Cs3H2I3 (P-1) by r2SCAN+rVV10 => n-type DOS effective mass 0.46 m₀, electron effective density of states (Nc) at 300 K 7.9e+18 cm^-3, energy distance from the lowest conduction band to the next 0.29 eV, hole mass 2.5 m₀, hole density-of-states effective mass 6.4 m₀, 300 K effective density of valence-band states NV 4.1e+20 cm^-3
Cs2LiCuCl6 (I4/mmm) by r2SCAN+rVV10 => n-type DOS effective mass 7.2 m₀, electron effective density of states (Nc) at 300 K 4.9e+20 cm^-3, hole mass 2.7 m₀, hole density-of-states effective mass 5.0 m₀, 300 K effective density of valence-band states NV 2.8e+20 cm^-3, energy separation ΔE to the next valence band 0.00 eV
half-Heusler NbRhSn by r2SCAN => n-type DOS effective mass 0.64 m₀, electron effective density of states (Nc) at 300 K 1.3e+19 cm^-3, energy distance from the lowest conduction band to the next 0.43 eV, hole mass 0.49 m₀, hole density-of-states effective mass 2.0 m₀, 300 K effective density of valence-band states NV 7.1e+19 cm^-3
strontium yttrium fluoride (SrY2F8) (C2) by r2SCAN => n-type DOS effective mass 3.8 m₀, electron effective density of states (Nc) at 300 K 1.9e+20 cm^-3, energy distance from the lowest conduction band to the next 0.31 eV, hole mass 4.2 m₀, hole density-of-states effective mass 8.7 m₀, 300 K effective density of valence-band states NV 6.4e+20 cm^-3
lithium dysprosium holmium telluride (Li3DyHo2Te6) (C2/m) by r2SCAN+rVV10 => n-type DOS effective mass 1.1 m₀, electron effective density of states (Nc) at 300 K 2.8e+19 cm^-3, energy distance from the lowest conduction band to the next 0.40 eV, hole mass 0.59 m₀, hole density-of-states effective mass 1.8 m₀, 300 K effective density of valence-band states NV 6e+19 cm^-3
cesium cerium silver sulfide (Cs2CeAg2S4) (C2/m) by r2SCAN+rVV10 => n-type DOS effective mass 27 m₀, electron effective density of states (Nc) at 300 K 3.6e+21 cm^-3, energy distance from the lowest conduction band to the next 0.01 eV, hole mass 1.6 m₀, hole density-of-states effective mass 4.3 m₀, 300 K effective density of valence-band states NV 2.2e+20 cm^-3
SrAg2GeSe2S2 (C2) by r2SCAN => n-type DOS effective mass 0.28 m₀, electron effective density of states (Nc) at 300 K 3.6e+18 cm^-3, energy distance from the lowest conduction band to the next 1.48 eV, hole mass 0.42 m₀, hole density-of-states effective mass 0.45 m₀, 300 K effective density of valence-band states NV 7.5e+18 cm^-3
bismuth tellurium iodide (BiTeI) (P6_3mc) by r2SCAN+rVV10 => n-type DOS effective mass 0.42 m₀, electron effective density of states (Nc) at 300 K 6.9e+18 cm^-3, energy distance from the lowest conduction band to the next 0.15 eV, hole mass 0.89 m₀, hole density-of-states effective mass 1.9 m₀, 300 K effective density of valence-band states NV 6.6e+19 cm^-3